Task: estimate the transition-state theory on rev-vdW-DF2//r²SCAN+rVV10 (no better than guessing on published processes) result for the initial uptake of Mo(CO)6 after the inhibitor benzotriazole (100 Pa; a layer with a one-molecule gap in each cell wherever it stays) on clean molybdenum (110) versus OH-terminated amorphous SiO₂ (4.1 OH/nm²) (precursor partial pressure 10 Pa) (remark: this method missed its lab check on sticking probabilities; first steps on ideal surfaces, not a film's selectivity; one patch of a glass that a learned potential made; the slab has a lower form; this approach missed its lab check on selectivity; uptake on Mo(110) may be too high; uptake on SiO2 may be too low).
Answer: orders of magnitude by which uptake on Mo(110) is faster than on SiO₂ at 150 °C 14.5, orders of magnitude by which uptake on Mo(110) is faster than on SiO₂ at 250 °C 12.4 and orders of magnitude by which uptake on Mo(110) is faster than on SiO₂ at 350 °C 11.0